Simulation summary

With GGA-PBEsol, we obtain for 8H-carborundum [P63mc, hexagonal] (biaxially strained by -1.6% in the (11-20) plane) an electron band mass of 0.37 m_e. In experiments on unstrained SiC (phase not stated), the electron mass is 0.6 m_e. With r2SCAN+D3(BJ), we obtain for triclinic tetrathiafulvalene (C6H4S4) (remark: doubtful) an electron band mass of 2.88 m_e.